Computed values

According to r2SCAN+rVV10+SOC, monoclinic PtTeI2 in P21/m, No. 11 has a theoretical lowest direct band-gap energy E_dir of 0.805 eV.
According to DD-r2SCANH, tetragonal Ga2CS in I-42d, No. 122 has a theoretical lowest direct band-gap energy E_dir of 2.792 eV.
According to HSE06 hybrid DFT, rhombohedral Ge2BiNbO6 in R3, No. 146 has a theoretical lowest direct band-gap energy E_dir of 3.085 eV.
According to DFT-LDA, monoclinic Cs4SiGeS6 in Cm, No. 8 (at p = 8 GPa) has a theoretical lowest direct band-gap energy E_dir of 2.519 eV.
According to HSE06 hybrid DFT, orthorhombic Zn3S2Se in Cmc21, No. 36 has a theoretical lowest direct band-gap energy E_dir of 3.106 eV.
According to HSE06 hybrid DFT, SrSnSe2 in Cm has a theoretical lowest direct band-gap energy E_dir of 0.783 eV.
At the DFT (PBEsol) level, monoclinic AlGa2P2N in Cm, No. 8 shows a theoretical lowest direct band-gap energy E_dir of 0.405 eV.
According to DFT-LDA, cubic SnCaF6 in Fm-3m, No. 225 has a theoretical lowest direct band-gap energy E_dir of 5.753 eV.
In experiments on Nb2O5 (orthorhombic, Pbam), the band gap is 3.5 eV. According to r2SCAN meta-GGA, R-Nb2O5 in C2/m has a theoretical lowest direct band-gap energy E_dir of 3.355 eV.
At the HISS level, Ga4Al3Sb4As3 in R3m shows a theoretical lowest direct band-gap energy E_dir of 0.620 eV.
At the DD-r2SCANH level, Sr2MgSe3 in P-3m1 (on the lattice of Sr2MgS3) shows a theoretical lowest direct band-gap energy E_dir of 4.300 eV.
At the LDA (VWN) level, hexagonal SiGe in P-6m2, No. 187 (under biaxial strain of -0.5% in the (0001) plane) shows a theoretical lowest direct band-gap energy E_dir of 0.505 eV.